DFT results

Al-site Ga near the a-Al2O3/a-InGa3Zn2O8 interface, at a depth of 1.2 Å in amorphous Al2O3 from interface 2, 4-fold coordinated by O
functional: TASK
remark: one site in one model; shallow levels aren't counted; includes a wider rearrangement of the stack
most stable charge state over the full EF range of the a-InGa3Zn2O8 bandgap: 0.00 e